First-principles data

* W2MoCo2Ni7 [C2/m], -1.5% biaxial strain in the (010) plane: DFT-r2SCAN distance from W to its farthest first-shell neighbor 2.631 angstrom, out-of-plane strain ε⊥ for the (010) orientation 1.487 %